DFT results

Bi₆VO₁₂ (space group R-3) was studied in DFT-r2SCAN, where its magnetic moment equals 0.00 μB per atom. PtCu5Al2 (space group Pbam) was studied in DFT-r2SCAN, where its mass per unit volume equals 9.35 g/cc, its energy relative to competing phases equals 49 meV per atom, its atomization energy per atom equals 4.38 eV/atom and its electronic DOS g(E_F) equals 0.32 per eV per atom. Within r2SCAN, against HSE06's band edges, a Hᵢ center in CeNBr (space group P4/nmm) (remark: relaxed again to a c axis 13% longer than its try's) is found to have a donor transition level below the conduction band minimum of 0.64 eV, a deepest defect energy level (above the VBM or below the CBM, whichever is closer) of 0.64 eV and a formation energy of interstitial H⁺ with the Fermi level at the valence band maximum of -0.54 eV. Hf₂MoAl₃ (space group R-3m) was studied in DFT-r2SCAN, where its mass per unit volume equals 8.50 g/cc, its energy relative to competing phases equals -7 meV per atom, its atomization energy per atom equals 5.34 eV/atom and its electronic DOS g(E_F) equals 0.61 per eV per atom. A (01-12) slab of Y₃VO₆ (space group R-3) (on: anion) was studied in r2SCAN+U, where its E_ads(H) on an anion equals -0.40 eV. CaAsP₂ (space group P-1) was studied in DFT-HSE06, where its theoretical minimum direct band gap equals 0.36 eV, its theoretical SOC-corrected band gap equals 0.36 eV, its mass per unit volume equals 3.44 g/cc and its energy relative to competing phases equals 13 meV per atom. Within DFT-r2SCAN, HfTa₃Si₂ (space group Fmm2) (face: (1 1 0)) (remark: 59% if the elements aren't told apart) is found to have a largest {hkl} Wulff area fraction of 32 %. Lu8Y7MoO18(O2)7 (space group Cm) was studied in DFT-r2SCAN, where its average volume per atom equals 12.4 Å^3/atom.